Calculated properties

Crystal; Functional; Remark; Result
crystalline W3HfC4 on amorphous ZrO2 with 7 O/nm² between them; DFT-r2SCAN; "a learned potential made the glass; this method failed its lab check"; gate electrode EWF 4.034 eV
crystalline ReW gate on hafnium oxide, interfacial oxygen 4.5 nm⁻²; DFT-r2SCAN; "a learned potential made the glass; this method failed its lab check"; gate electrode EWF 4.626 eV
NbNi gate on hafnium silicate; DFT-r2SCAN; "a learned potential made the glass; this method failed a lab check: effective work function on HfO₂"; gate electrode EWF 4.459 eV
CoW gate on zirconia; DFT-r2SCAN; "a learned potential made the glass; this method failed a lab check: effective work function on HfO₂"; gate electrode EWF 4.258 eV
Ir3Ag on amorphous SiO2; DFT-r2SCAN; a learned potential made the glass; "gate electrode EWF 4.181 eV; Φm of the separated electrode 4.201 eV; work of separation W_sep without relaxation 0.577 J/m²"
crystalline Ir3Ni gate on alumina, interfacial oxygen 4.5 nm⁻²; DFT-r2SCAN; "a learned potential made the glass; this method failed its lab check"; gate electrode EWF 5.813 eV
largely disordered Zr3Ba gate on hafnium oxide; DFT-r2SCAN; "a learned potential made the glass; this method failed its lab check"; gate electrode EWF 3.230 eV
crystalline Ti3ZrC4 gate on zirconia; DFT-r2SCAN; "a learned potential made the glass; this method failed its lab check"; gate electrode EWF 4.554 eV
CoLu on amorphous ZrO2; DFT-r2SCAN; "a learned potential made the glass; this method failed a lab check: effective work function on HfO₂"; gate electrode EWF 3.636 eV
Ta3Ca gate on alumina; DFT-r2SCAN; "a learned potential made the glass; this method failed a lab check: effective work function on HfO₂"; gate electrode EWF 3.261 eV
crystalline NbYC2 gate on hafnium silicate; DFT-r2SCAN; "a learned potential made the glass; this method failed its lab check"; gate electrode EWF 3.866 eV
crystalline V3ZrN4 on amorphous ZrO2 with 7 O/nm² between them; DFT-r2SCAN; "a learned potential made the glass; this method failed its lab check"; gate electrode EWF 5.022 eV
crystalline Ni3Ta on amorphous Al2O3; DFT-r2SCAN; "a learned potential made the glass; this method failed its lab check"; gate electrode EWF 4.273 eV
crystalline Zr3HfC4 on amorphous Al2O3 with 7 O/nm² between them; DFT-r2SCAN; "a learned potential made the glass; this method failed its lab check"; gate electrode EWF 4.062 eV
CoSi3 gate on zirconia; DFT-r2SCAN; "a learned potential made the glass; this method failed a lab check: effective work function on HfO₂"; gate electrode EWF 3.931 eV
crystalline Mo3Nb gate on zirconia, interfacial oxygen 7 nm⁻²; DFT-r2SCAN; "a learned potential made the glass; this method failed its lab check"; gate electrode EWF 4.166 eV
largely disordered TlZr gate on hafnium oxide, interfacial oxygen 7 nm⁻²; DFT-r2SCAN; "a learned potential made the glass; this method failed its lab check"; gate electrode EWF 3.836 eV
crystalline NbZn gate on zirconia, interfacial oxygen 7 nm⁻²; DFT-r2SCAN; "a learned potential made the glass; this method failed its lab check"; gate electrode EWF 4.005 eV
crystalline NiRh gate on hafnium oxide, interfacial oxygen 2 nm⁻²; DFT-r2SCAN; "a learned potential made the glass; this method failed its lab check"; gate electrode EWF 5.135 eV
crystalline IrTa gate on alumina, interfacial oxygen 2 nm⁻²; DFT-r2SCAN; "a learned potential made the glass; this method failed its lab check"; gate electrode EWF 4.515 eV
crystalline Hf3ZrN4 gate on alumina, interfacial oxygen 2 nm⁻²; DFT-r2SCAN; "a learned potential made the glass; this method failed its lab check"; gate electrode EWF 3.447 eV